Ni2Si (Pnma), free-standing 0.47 nm diameter [010] nanowire, 6 atoms per repeat, as Ni4Si2 | PBEsol on rescaled r2SCAN geometries (remark: not checked against measurements) | E − E_bulk per atom at 0 K 1.413 eV atom⁻¹ | excess energy normalized by the nominal surface area at 0 K 2.50 J/m²